Computed values

Q: What does SevenNet-l3i5 (machine-learned potential) give for TiSiO₄ (titanium orthosilicate) (R-3m, #166) (under 4 GPa pressure)?
A: The volume per atom is 19.9 Å³/atom.

Task: estimate the MS2 result for NaBaInP₂ (P-4m2, #115) (remark: doubtful).
Answer: average DOS within approximately ±0.2 eV of the Fermi level 0.132 states/eV per atom